RhZrTe2 in P21/c by r²SCAN+rVV10 -> electronic density of states at the Fermi level N(E$_F$) 0.69 per eV per atom
orthorhombic NbPaO$_5$ in P222$_1$, orthorhombic by HSE06 -> computed bandgap 4.00 eV
trigonal HfP$_2$O$_6$Cl$_2$ in P$\bar{3}$m1, trigonal by r²SCAN+rVV10 shifted to the HSE06 gap -> refractive index n (λ → ∞) 1.72, high-frequency dielectric constant ε$_∞$ 2.95, real part of the complex refractive index at 589 nm 1.74, static electronic birefringence 0.055, birefringence at 589 nm 0.058, Abbe number 54
tetragonal Pd$_2$BaSb$_2$ in I4/mmm, tetragonal by r²SCAN+rVV10 -> interband contribution to ε$_2$ at 3 eV 9.3, interband contribution to ε$_2$ at 5 eV 6.9
monoclinic BeP in C2/m, monoclinic by HSE06 -> computed bandgap 0.74 eV
CaAu8Al4 in I4/mmm by r2SCAN -> L* 86, CIE 1976 a* coordinate 1, CIELAB yellow-blue coordinate b* 4, C* (CIELAB color) 4
tetragonal AlPtMg$_2$Ba in P4/mmm, tetragonal by r2SCAN -> unscreened Drude plasma frequency ħω_p 2.36 eV, lowest bulk plasmon energy 10.43 eV, total solar absorptance of an opaque surface 53 %, daylight transmittance of a 10 nm film 24 %, hyperbolic spectral bandwidth Δ(ħω) 0.00 eV, mean interband ε″ (800–2500 nm) 14
trigonal Sn$_2$HfBa$_3$O$_9$ in P$\bar{3}$m1, trigonal by r2SCAN -> m$_e$* in the ab plane 0.30 m₀, m$_e$*[001] 0.39 m₀
tetragonal Al$_9$Pd$_2$Mg in I4$_1$/amd, tetragonal by r2SCAN -> E$_{form}$ -0.27 eV/atom
RbAg3S2 in C2/m by r2SCAN -> C11 72.0 GPa, C12 26.3 GPa, C13 22.4 GPa, C22 66.3 GPa, C23 25.0 GPa, C33 48.2 GPa
triclinic Li$_2$Rb$_2$SiO$_4$ in P$\bar{1}$, triclinic by r2SCAN -> C44 31.3 GPa, C55 28.7 GPa, C66 20.7 GPa, C14 -2.9 GPa, C15 6.0 GPa, C16 -3.6 GPa
tetragonal InZr$_2$Sb$_3$ in P$\bar{4}$m2, tetragonal by r2SCAN -> shear modulus G 52.8 GPa, Young modulus 133 GPa, Poisson ratio 0.26, density ρ 7.64 g cm⁻³, modulus of hydrostatic compression 91.7 GPa, A$_U$ 0.58
Fe4EuSb12 in Im-3 by r2SCAN -> shortest Fe–Sb bond length 2.57 Å, shortest Eu–Sb bond length 3.43 Å
cubic ZnIr$_2$Si in Fm$\bar{3}$m, cubic by r2SCAN -> 5d-projected local density of states at the Fermi level per eV per iridium atom 0.42, 3d-projected local density of states at the Fermi level per eV per zinc atom 0.005, 3p-projected local density of states at the Fermi level per eV per silicon atom 0.15
orthorhombic Sc$_2$O$_2$Se in Fddd, orthorhombic by r²SCAN shifted to the HSE06 gap -> real part of the refractive index for E ∥ a at 589 nm 2.52, refractive index n along [010] at λ = 589 nm 2.64, n (E ∥ c, λ = 589 nm) 2.75
RhIn2Sn in Cmcm by r2SCAN -> ⟨V$_{Bader}$⟩(Rh) 20.4 Å3, ⟨V$_{Bader}$⟩(In) 20.5 Å3, ⟨V$_{Bader}$⟩(Sn) 22.7 Å3